Calculated properties

formula & symmetry & case & method & remark & result \\
\hline
B-ditantalum pentoxide & C2/c & In atom occupying a Ta lattice site, chemical potentials referenced to the elemental phases & rev-vdW-DF2 with HSE06 band edges & not checked against measurements & formation energy with the Fermi level at midgap 6.28 eV; equilibrium charge state for a mid-gap Fermi level -2 e \\
β-trisilicon tetranitride & - & As interstitial defect, chemical potentials referenced to the elemental phases & hybrid DFT (HSE06) & a lower state may be missing; not checked against measurements & formation energy with the Fermi level at midgap 6.32 eV; equilibrium charge state for a mid-gap Fermi level 0.00 e; formation energy at the VBM for charge state +3 1.76 eV; formation energy at the VBM for charge state +2 1.79 eV; formation energy at the VBM for charge state +1 3.47 eV; formation energy at the VBM for charge state 0 6.32 eV \\
ordered Hf0.5Zr0.5O2 & Cmmm & B atom occupying an O lattice site, occupying the 4j Wyckoff position, mean distance 2.10 Å to 2 Hf and 1 Zr neighbours, chemical potentials set to their elemental values & r2SCAN with HSE06 band edges & an unsure finite-size correction; not checked against measurements & formation energy with the Fermi level at midgap 4.42 eV; equilibrium charge state for a mid-gap Fermi level 5 e \\
C & Fd-3m & interstitial Na, with the pure elements as reservoirs & rev-vdW-DF2 with HSE06 band edges & a lower state may be missing; not checked against measurements & formation energy with the Fermi level at midgap 17.28 eV; equilibrium charge state for a mid-gap Fermi level 1 e \\
2H-WS2 & P63/mmc & Gd on W's site, with the pure elements as reservoirs & r2SCAN+rVV10 with HSE06 band edges & not converged with the cell's size; the guest's 4f shell is frozen; not checked against measurements & formation energy with the Fermi level at midgap 0.27 eV; equilibrium charge state for a mid-gap Fermi level -1 e \\
zinc-blende AlAs & F-43m & Ir on Al's site, with the pure elements as reservoirs & hybrid DFT (HSE06) & a hybrid suits this metal reservoir poorly; not checked against measurements & formation energy with the Fermi level at midgap 2.71 eV; equilibrium charge state for a mid-gap Fermi level 0.00 e; formation energy at the VBM for charge state +2 1.97 eV; formation energy at the VBM for charge state +1 2.03 eV; formation energy at the VBM for charge state 0 2.71 eV; formation energy at the VBM for charge state -1 4.24 eV \\
zinc-blende Ge0.5Si0.5 & - & Pt atom occupying a Ge lattice site, chemical potentials referenced to the elemental phases & rev-vdW-DF2 with HSE06 band edges & not checked against measurements & formation energy with the Fermi level at midgap 0.05 eV; equilibrium charge state for a mid-gap Fermi level 0.00 e \\
monoclinic zirconium(IV) oxide & P21/c & Ni atom occupying a Zr lattice site, chemical potentials referenced to the elemental phases & rev-vdW-DF2 with HSE06 band edges & not checked against measurements & formation energy with the Fermi level at midgap 9.06 eV; equilibrium charge state for a mid-gap Fermi level -2 e \\
tetragonal perovskite barium metatitanate & - & Zr atom occupying a Ba lattice site, chemical potentials referenced to the elemental phases & r2SCAN with HSE06 band edges & the perfect host is probably unstable at 0 K; not checked against measurements & formation energy with the Fermi level at midgap -1.68 eV; equilibrium charge state for a mid-gap Fermi level 2 e \\
wurtzite cadmium(II) selenide & P63mc & F interstitial defect, chemical potentials referenced to the elemental phases & hybrid DFT (HSE06) & a lower state may be missing; not checked against measurements & formation energy with the Fermi level at midgap -1.67 eV; equilibrium charge state for a mid-gap Fermi level -1 e; formation energy at the VBM for charge state +1 -1.47 eV; formation energy at the VBM for charge state -1 -0.88 eV \\
o-hafnium(IV) oxide & Pca21 & Cr atom occupying a Hf lattice site, chemical potentials referenced to the elemental phases & rev-vdW-DF2 with HSE06 band edges & not checked against measurements & formation energy with the Fermi level at midgap 5.42 eV; equilibrium charge state for a mid-gap Fermi level -1 e \\
rutile TiO2 & P42/mnm & interstitial Au, with the pure elements as reservoirs & r2SCAN with HSE06 band edges & a lower state may be missing; not checked against measurements & formation energy with the Fermi level at midgap 4.13 eV; equilibrium charge state for a mid-gap Fermi level 3 e \\
c-boron nitride & - & Si interstitial defect, chemical potentials referenced to the elemental phases & rev-vdW-DF2 with HSE06 band edges & a lower state may be missing; the guest may have taken a host atom's site; not checked against measurements & formation energy with the Fermi level at midgap 13.29 eV; equilibrium charge state for a mid-gap Fermi level 0.00 e \\
fluorite ceric oxide & - & Sb atom occupying a Ce lattice site, chemical potentials referenced to the elemental phases & r2SCAN with HSE06 band edges & not checked against measurements & formation energy with the Fermi level at midgap 7.32 eV; equilibrium charge state for a mid-gap Fermi level 1 e \\
red copper oxide (Cu2O) & Pn-3m & Ag atom occupying a Cu lattice site, chemical potentials referenced to the elemental phases & hybrid DFT (HSE06) & not checked against measurements & formation energy with the Fermi level at midgap 0.79 eV; equilibrium charge state for a mid-gap Fermi level 0.00 e; formation energy at the VBM for charge state 0 0.79 eV \\
4H-SiC & P63mc & Pd on Si's site, on the 2b site with 4 C neighbours at a mean 1.89 Å, with the pure elements as reservoirs & r2SCAN with HSE06 band edges & not checked against measurements & formation energy with the Fermi level at midgap 5.58 eV; equilibrium charge state for a mid-gap Fermi level 0.00 e \\
zinc-blende BP & F-43m & Zr on B's site, with the pure elements as reservoirs & hybrid DFT (HSE06) & a hybrid suits this metal reservoir poorly; not checked against measurements & formation energy with the Fermi level at midgap 4.64 eV; equilibrium charge state for a mid-gap Fermi level 1 e; formation energy at the VBM for charge state +1 3.66 eV; formation energy at the VBM for charge state 0 5.31 eV \\
monoclinic gallium sesquioxide & - & Mg interstitial defect, chemical potentials referenced to the elemental phases & r2SCAN with HSE06 band edges & a lower state may be missing; not checked against measurements & formation energy with the Fermi level at midgap -1.93 eV; equilibrium charge state for a mid-gap Fermi level 2 e \\
rhombohedral aluminium trifluoride & - & Zr atom occupying an Al lattice site, chemical potentials referenced to the elemental phases & rev-vdW-DF2 with HSE06 band edges & not checked against measurements & formation energy with the Fermi level at midgap -0.30 eV; equilibrium charge state for a mid-gap Fermi level 1 e \\
2H-MoTe2 & P63/mmc & Ge on Te's site, with the pure elements as reservoirs & rev-vdW-DF2 with HSE06 band edges & not checked against measurements & formation energy with the Fermi level at midgap 1.49 eV; equilibrium charge state for a mid-gap Fermi level 0.00 e \\
wurtzite cadmium monosulfide & - & Zr atom occupying a Cd lattice site, chemical potentials referenced to the elemental phases & hybrid DFT (HSE06) & a hybrid suits this metal reservoir poorly; not checked against measurements & formation energy with the Fermi level at midgap -2.05 eV; equilibrium charge state for a mid-gap Fermi level 2 e; formation energy at the VBM for charge state +2 -4.28 eV; formation energy at the VBM for charge state +1 -2.41 eV \\
2H-MoSe2 & P63/mmc & B on Se's site, with the pure elements as reservoirs & rev-vdW-DF2 with HSE06 band edges & not checked against measurements & formation energy with the Fermi level at midgap 3.05 eV; equilibrium charge state for a mid-gap Fermi level -1 e \\
rutile GeO2 & P42/mnm & interstitial Na, with the pure elements as reservoirs & r2SCAN with HSE06 band edges & a lower state may be missing; not checked against measurements & formation energy with the Fermi level at midgap 1.29 eV; equilibrium charge state for a mid-gap Fermi level 1 e \\
ferroelectric lithium metatantalate & R3c & Y atom occupying a Ta lattice site, chemical potentials referenced to the elemental phases & rev-vdW-DF2 with HSE06 band edges & not checked against measurements & formation energy with the Fermi level at midgap 1.43 eV; equilibrium charge state for a mid-gap Fermi level -2 e \\